Calculated properties

With r²SCAN, we obtain for tetragonal La2PdPtGe2N2 (P-4m2, No. 115) (under uniaxial strain of +1.6% in the [110] direction) an a-axis lattice constant of 4.028 Å, a cell length c of 8.740 Å, a density ρ of 8.812 g/cm^3, an average nearest-neighbor distance of 2.150 Å, a smallest first-neighbour distance of germanium of 1.885 Å and a longest Ge bond length in the first coordination shell of 1.885 Å. With PBEsol, we obtain for orthorhombic Mn3FeCo2Ni6 (Pmm2, No. 25) (+1% isotropic strain within the (001) plane) an a-axis lattice constant of 3.580 Å, a b-axis length of 4.952 Å, a cell length c of 7.367 Å, a density ρ of 8.783 g/cm^3, an average nearest-neighbor distance of 2.424 Å and a smallest first-neighbour distance of cobalt of 2.373 Å. Calculations on LiYbCd (P-6m2) (-1.5% uniaxial strain along [11-20]) with r²SCAN yield an a-axis lattice constant of 4.926 Å, a cell length c of 10.79 Å, a density ρ of 6.495 g/cm^3, an average nearest-neighbor distance of 2.981 Å, a smallest first-neighbour distance of ytterbium of 3.300 Å and a longest Yb bond length in the first coordination shell of 3.602 Å. With r²SCAN, we obtain for monoclinic SnGe5 (P2_1/m, No. 11) (+1.5% isotropic strain within the (001) plane) an a-axis lattice constant of 7.261 Å, a b-axis length of 4.183 Å, a cell length c of 10.02 Å, a density ρ of 5.260 g/cm^3, an average nearest-neighbor distance of 2.503 Å and a smallest first-neighbour distance of tin of 2.619 Å.